{"compound": "a-Ga-Zn-O (cation ratio Ga:Zn = 1:2)", "system": "Zn atom (bonded to 4 O; 3.35 Å from the defect) at interstitial H (charge -1; as H on metal; nearest metals Zn at 1.7 Å, Ga at 1.8 Å, Ga at 2.7 Å, Zn at 2.8 Å and Zn at 3.0 Å)", "method": "LAK on r2SCAN geometries", "remark": "such values missed their lab check; a learned potential made the glass; usually not the lowest form at this charge; includes a lasting rearrangement of the glass", "C_Q (e²qQ/h) of ⁶⁷Zn [MHz]": 17.6}
{"compound": "amorphous In-Zn oxide (In:Zn = 1:2)", "system": "Zn atom (bonded to 4 O; 2.91 Å from the defect) at an O vacancy holding one H (charge +1; as H on metal; the missing O was bonded to 2 In and 2 Zn; nearest metals Zn at 1.9 Å, In at 2.3 Å, Zn at 2.6 Å, In at 2.7 Å and Zn at 3.1 Å)", "method": "r²SCAN", "remark": "not checked against measurements; a learned potential made the glass; without the cell's charged background, about 0.2 eV higher per unit of positive charge; with the core hole its sign may differ", "Zn 1s binding energy shift in the initial-state approximation, relative to the Zn mean in the pristine film [eV]": 0.05, "initial-state ΔBE(Zn 1s) vs. the same atom without the defect [eV]": 0.05}
{"compound": "amorphous InGaZnO4 with a surface OH density of 6.9 nm⁻²", "system": "reaction O-H* + GaMe3 → O-GaMe2* + CH4 (first ligand exchange), in-plane supercell area of 1.16 nm²", "method": "r2SCAN+rVV10", "remark": "one patch of a glass that a learned potential made", "highest occupied level of the slab relative to the vacuum level before the reaction [eV]": -5.86, "energy of the slab's lowest unoccupied state relative to the vacuum level before reaction [eV]": -3.99, "change in outward electric dipole moment per cell on forming the activated complex from the unreacted surface [e Å]": -0.02}
{"compound": "chlorine-modified germanium (100) (starting surface: clean, p(2×2) asymmetric dimers, amount added: 3.1 atoms/nm²)", "system": "recoil ejection of Cl from the surface, 1.28 nm² slab at 0 K, outermost Cl launched along the outward normal, 1 bond to substrate Ge", "method": "r²SCAN", "remark": "Bader's method divides the host's own bonds unreliably", "avg. Bader charge (bonded Ge neighbors, pre-kick) [e]": 0.47}
{"compound": "Ta-site Re in amorphous Ta50Si20N30", "system": "unweighted average over sites", "method": "PBEsol on r2SCAN geometries", "remark": "not checked against measurements; a learned potential made the glass; sites were chosen for an easy hop of the host's atom", "vacancy-mediated migration barrier into an adjacent Ta vacancy [eV]": 1.95}
{"compound": "bare (-111) surface of monoclinic HfO2", "system": "Sn atom (in C6H18N3Sn; bonded to 3 N, and to 2 O of the surface) of the adsorbed product of the step Sn(NMe2)4 → Sn(NMe2)3* + NMe2*, surface coverage 0.76 nm⁻²", "method": "r2SCAN ΔSCF on r2SCAN+rVV10 geometries", "remark": "not checked against measurements; the product may have lower forms", "Sn 3d5/2 binding-energy shift from the gas-phase Sn(NMe2)4 reference (Sn bonded to 4 N) [eV]": 0.62, "initial-state part of the Sn 3d5/2 shift (relative to Sn bonded to 4 N in gaseous Sn(NMe2)4) [eV]": 1.68, "final-state (screening) part of the Sn 3d5/2 shift (relative to Sn bonded to 4 N in gaseous Sn(NMe2)4) [eV]": -1.06}
{"compound": "step CHCN* → CH* + CN* on the (001) surface of η2-CuAl (b < c < a) with Al/Cu termination", "method": "rev-vdW-DF2", "remark": "this method missed its lab check", "barrier height from the adsorbed reactant to the transition state [eV]": 2.12}
{"compound": "amorphous In-Ga-Zn oxide (In:Ga:Zn = 2:3:1)", "system": "In atom (neighbours O at 2.09, 2.10, 2.10 and 2.25 Å; nearest metal Ga at 3.21 Å; 2.03 Å from the defect) with the most spin in its sphere at an O vacancy with one H 3.3 Å away (charge 0; as H on metal; the missing O was bonded to 2 In, 1 Ga and 1 Zn; the metals nearest to the vacant site are In at 1.9 Å, In at 2.0 Å, In at 2.6 Å, In at 2.8 Å and Ga at 3.4 Å)", "method": "HSE06 on r2SCAN geometries", "remark": "not checked against measurements; a learned potential made the glass; this method's Ga and In couplings were 30 to 70% too small in two measured radicals; the isotropic part lacks core polarization; this form is never the stable one in HSE06", "isotropic part of the ¹¹⁵In hyperfine tensor [MHz]": 2063, "¹¹⁵In hyperfine interaction along the principal axis of weakest coupling [MHz]": 2012, "middle eigenvalue of the In-115 hyperfine matrix (ordered by magnitude) [MHz]": 2016, "principal hyperfine parameter Aii of ¹¹⁵In (largest in magnitude) [MHz]": 2163}
{"compound": "a shorted capacitor of wurtzite Al0.86Sc0.14N (0001) between MoSi2(110) electrodes", "system": "8 cation planes thick, ordered alloy with zigzag chains of the rarer cation, tetragonal MoSi2 strained to fit the film, abrupt single-domain model, planes counted from the interface that the polarization points away from", "method": "r2SCAN+rVV10", "remark": "not checked against measurements; the electrode is strained by up to 7.5%; an electrode reconstructed", "local cation–anion polar displacement normal to the interface at cation plane 7 [Å]": 0.56, "local cation–anion polar displacement normal to the interface at cation plane 8 [Å]": 0.60}
{"compound": "encounter complex for gas-phase conversion of TaH2I3 and BH3 into TaH3I2 and BH2I by ligand exchange", "system": "calculated as a singlet", "method": "r2SCAN-D4//ωB97X-D3(BJ)", "remark": "not checked against measurements", "298 K enthalpy referenced to the isolated reactants [kJ mol⁻¹]": -182.6}
{"compound": "SiH2Cl2 on the fluorinated (001) surface of monoclinic ZrO2 carrying 7.5 bridging F atoms per nm²", "system": "adsorbed as the whole molecule, 0.93 per square nanometre", "method": "RPBE-D3//r2SCAN+rVV10", "remark": "not checked against measurements; at best metastable, as a reacted form is lower in r2SCAN+rVV10", "electronic adsorption energy ΔE_ads, exothermic negative [eV]": -0.48}
{"compound": "Si28B6P4O75 model of BPSG with three B and two P for every 14 Si", "system": "reaction Si-O + H2S → Si-SH + H-O of one molecule with one Si-O bond, one typical bond, r = 1.62 Å, θ(Si–O–Si) = 143°, nearest neighbors of attacked Si: 4 O, of leaving O: 2 Si", "method": "rev-vdW-DF2 on r2SCAN+rVV10 geometries", "remark": "not checked against measurements; the glass is a bond-switching model", "energy of the pre-reaction complex relative to the gas-phase molecule and the bare glass [eV]": 0.48}
{"compound": "a-InGaZnO (In:Ga:Zn = 3:1:1)", "system": "O atom (bonded to 1 In, 1 Ga and 1 Zn at 1.92 to 2.06 Å), no defects, quench #7", "method": "r²SCAN", "remark": "such values missed their lab check; a learned potential made the glass", "¹⁷O C_Q [MHz]": 4.17, "EFG tensor asymmetry": 0.50}
{"compound": "H2O2-induced oxidation in water of the In–P linkage in an In(OH)2(H2O)–PH2 cluster representing InP", "system": "3 extra explicit H2O, [etchant] = 1 M, multistep oxidation pathway", "method": "ωB97M-V/SMD//B3LYP-D4", "remark": "this method missed its lab check; includes the metal's uptake of water; the metal may hold too few waters", "electronic energy of the fourth TS, with 2 H atoms transferred, relative to separated reactants [kJ mol⁻¹]": -343.9, "electronic energy of the fifth transition state (In–P bond breaking) relative to the isolated reactants [kJ mol⁻¹]": -362.5}
{"compound": "zinc-blende GaP", "space_group": "F-43m", "system": "Sb on Ga's site, net spin 1 μB at charge +1 and 0 μB at charge 0", "method": "HSE06", "trap level Et − Ev (+/0) [eV]": 1.39, "trap depth Ec − Et (+/0) [eV]": 0.87}
{"compound": "a-InGaZnO (In:Ga:Zn = 1:1:4)", "system": "Zn atom (bonded to 4 O at 1.88 to 2.00 Å), no defects, quench #6", "method": "r²SCAN", "remark": "such values missed their lab check; a learned potential made the glass", "C_Q (e²qQ/h) of ⁶⁷Zn [MHz]": -17.3, "EFG tensor asymmetry": 0.46}
{"compound": "splitting of surface-bound CH3N into surface-bound CH2N and one hydrogen adatom on the nickel/silicon-terminated (010) face of NiSi (b the shortest axis, c the longest)", "method": "r2SCAN+rVV10//rev-vdW-DF2", "remark": "not checked against measurements", "reaction energy with each species adsorbed separately [eV]": 0.34}
{"compound": "a single Sn adatom on monolayer 1T-HfS2", "method": "PBEsol", "remark": "the same calculation in r2SCAN+rVV10 missed its lab check on barriers", "minimum activation energy for surface diffusion by hopping [eV]": 0.446}
{"compound": "cleavage of the Si–O bond in Si(CH3)(OH)2-OSiH3, a molecular model of low-k organosilicate glass, by the F⁻ ion in water", "system": "1 additional explicit water molecule(s), etchant 1 mol/L, associative pathway", "method": "LC-ωPBE-D3(BJ)/SMD//B3LYP-D4", "remark": "this method missed its lab check; with so few waters the barrier may be far off", "ΔG‡(25 °C, largest rise from reactants or any earlier minimum) [kJ mol⁻¹]": 47.1, "lg(k/s⁻¹) per bond from Eyring theory at 25 °C and c(etchant) = 1 mol/L": 4.5}
{"compound": "N on O's site near the interface of amorphous Al2O3 on amorphous In3GaZn2O8", "system": "0.1 Å into the amorphous In3GaZn2O8 from interface 1, at a site bonded to 1 Al + 1 Ga + 1 In", "method": "HSE06", "remark": "one site in one model; the glass itself may hold the carrier; includes a wider rearrangement of the stack; an unsure charge correction; its depth differs with its charge; this method missed its lab check", "(+3/-1) charge transition level above the VBM of amorphous In3GaZn2O8 [eV]": 2.08, "(+3/-1) charge transition level below the CBM of amorphous In3GaZn2O8 [eV]": 0.18, "(+3/-1) charge transition level above the VBM of amorphous Al2O3 [eV]": 1.91, "(+3/-1) charge transition level below the CBM of amorphous Al2O3 [eV]": 3.53}
{"compound": "sapphire (aluminum oxide)", "system": "N_O–Mg_Al pair, C1 geometry, q = +2", "method": "r²SCAN", "⟨d(N–O)⟩ over 2 O neighbors of the defect N [Å]": 1.495, "minimum Mg-O bond distance at the defect site [Å]": 1.869, "total spin moment m_spin [μ_B]": 0}
{"compound": "one Nb atom on free-standing monolayer 1H-MoSe2 with a vacancy of one Mo and all its six Se neighbours", "method": "RPBE on r2SCAN+rVV10 geometries", "remark": "the same calculation in r2SCAN+rVV10 missed its lab check; includes a lasting relaxation of the sheet; the empty opening is metastable", "Eb at the lowest-energy site, relative to the free atom (positive = bound) [eV]": 8.28, "energy of the transition state for crossing the sheet, with the free atom as zero [eV]": -7.50, "energy relative to an adatom on the pristine sheet at its deepest site [eV]": -6.58, "saddle-point energy for permeation through the sheet, relative to an adatom on the pristine sheet [eV]": -5.80}
{"compound": "amorphous In2O3", "system": "O atom (of a hydroxyl; neighbours In at 2.11 Å (which has 5 O), In at 2.25 Å (4 O), In at 2.46 Å (5 O); H at 1.027 Å; 1.03 Å from the defect) at interstitial H (charge -1; as a hydroxyl; nearest metals In at 2.5 Å, In at 2.7 Å, In at 2.8 Å, In at 2.9 Å and In at 2.9 Å)", "method": "LAK on r2SCAN geometries", "remark": "such values missed their lab check; a learned potential made the glass; it may ionize in a larger cell; metals trap two of the electrons, and in HSE06 such forms are almost never as stable as charge +1; includes a lasting rearrangement of the glass; the sign means little, as η is near 1", "¹⁷O C_Q [MHz]": -3.30, "EFG tensor asymmetry": 0.82}
{"compound": "Zr(cyclo[CCHCHCHCH])Cl3 adsorbed on Al-terminated D023-ZrAl3(110)", "method": "optB88-vdW//rev-vdW-DF2", "remark": "the same calculation in rev-vdW-DF2 missed its lab check", "formation energy w.r.t. Zr(s) + CH4(g) + HCl(g) + H2(g) [eV]": -1.48}
{"compound": "Cu3Al", "space_group": "Pmmn", "system": "freestanding 0.45 nm thick membrane with (001) surface orientation, made, a shorter than b, 4 atomic layers, Al/Cu-terminated on both faces, cut 0.77 Å above the next Cu layer, 300 K, current along [100]", "method": "r²SCAN", "remark": "not checked against measurements", "conductance per unit width in the ballistic limit [G₀/nm]": 6.63, "ballistic Landauer conductance per cross-sectional area G/A [×10¹⁵ S/m²]": 1.15, "ratio of ballistic conductance per cross-sectional area to that of the bulk": 1.09, "σ/σ_bulk in the constant relaxation time approximation with τ = τ_bulk": 0.983}
{"compound": "atomic oxygen on the stepped (211) surface of rhodium", "system": "O adlayer at 5.6 at./nm² (4 at./cell), energetically preferred site of the most weakly held atom, rest of the layer still on the surface", "method": "rev-vdW-DF2", "maximum host-atom displacement induced by all O atoms in the cell [Å]": 0.26, "substrate distortion energy E_dist per cell from all oxygen atoms combined [eV]": 0.79}
{"compound": "slab of Pca2_1 Hf0.5Zr0.5O2(111) in contact on both sides with the (111) surface of short-circuited platinum electrodes", "system": "6 cation planes thick, ordered alloy, fcc Pt strained to fit the film, abrupt single-domain model, polarization counted from cubic fluorite, with Nb in place of all the outermost cations and 1/2 O added for each outermost cation at its top interface, at the bottom electrode", "method": "LDA on r2SCAN+rVV10 geometries", "remark": "the same calculation in r2SCAN+rVV10 missed its lab check; an electrode reconstructed; rough, as the potential in the film isn't linear; includes any change in the interface's bonding", "n-type Schottky barrier for P away from the electrode relative to P toward it [eV]": 0.06}
{"compound": "a-In-Ga-O (cation ratio In:Ga = 2:1)", "system": "O atom (of a hydroxyl; neighbours In at 2.22 Å (which has 5 O), Ga at 2.22 Å (6 O), In at 2.43 Å (6 O); H at 0.971 Å; 0.97 Å from the defect) at interstitial H (charge +1; as a hydroxyl; nearest metals In at 2.6 Å, Ga at 2.6 Å, In at 2.7 Å, In at 2.8 Å and In at 3.5 Å)", "method": "LAK ΔSCF on r2SCAN geometries", "remark": "a learned potential made the glass; without the cell's charged background, about 0.2 eV higher per unit of positive charge", "O 1s core-level shift (CLS) from the mean O binding energy in the pristine film [eV]": 1.80}
{"compound": "amorphous SiO2 with 4.1 OH/nm²", "system": "band of the Si-O stretch of O bonded to Mo and Si (the lower in wavenumber of 2 such; one mode per cell) at the reacting site before the step O-H* + (O)2MoCl3* → (O)3MoCl2* + HCl (earlier: MoCl5 binds at O-H and loses Cl as HCl, then the grafted group loses Cl as HCl to another O-H), in-plane cell area of 1.5 nm²", "method": "r2SCAN+rVV10", "remark": "not checked against measurements; one small patch, and a learned potential made the glass; noisy force constants; less sure, as it couples to atoms that were held", "per-cell infrared absorption intensity for light polarized normal to the surface [km/mol]": 16}
{"compound": "one adsorbed Zn atom on an Ir(111) substrate", "method": "transition-state theory on RPBE with r2SCAN+rVV10's prefactor", "remark": "the same calculation in r2SCAN+rVV10 missed its lab check on barriers; only a scale, as the barrier is under 3 kT", "surface-diffusion hop rate per path, lowest-barrier direction, 250 °C [s⁻¹]": 2.2e+11, "surface-diffusion hop rate per path, lowest-barrier direction, 400 °C [s⁻¹]": 3.6e+11}
{"compound": "substitutional Mg on Ti sites at the (131) twin boundary of C54-TiSi2", "system": "one solute per 0.73 nm² of boundary, lattice parameters ordered a < b < c", "method": "RPBE", "remark": "not checked against measurements; may depend strongly on the coverage", "change in Griffith work of interfacial separation per solute atom (Rice-Wang, negative if embrittling), solute kept at the site where cleavage finds it [eV]": -0.55}
{"compound": "GaAs (gallium arsenide)", "system": "Pt_Ga, ground-state structure at each charge state q", "method": "DD-r2SCAN", "remark": "the spin is unsure", "elastic dipole P at charge 0, with Pij = P δij (positive for expansion of the host) [eV]": 0.1}